Simulation summary

crystal & space group & case & method & remark & specific surface energy [J/m²] \\
\hline
Ti4MoC4 & I4/m & (100) surface, 10.1 Å film & HSE06 & doubtful: it includes the strain energy of another functional's geometry & 2.74 \\
Ca3 Cu1 Pd1 (010) surface & P2$_1$/m & 6.3 Å film & HSE12s+SOC & doubtful: it includes the strain energy of another functional's geometry & 0.64 \\
C2 Sb2 Ti3 V1 (11$\bar{2}$0) surface & P3m1 & 4.8 Å film & HSE06 & doubtful: it includes the strain energy of another functional's geometry & 1.83 \\
full-Heusler MnFe$_2$Ge (110) surface & - & 6.0 Å film & HSE06 & doubtful: it includes the strain energy of another functional's geometry & 0.85 \\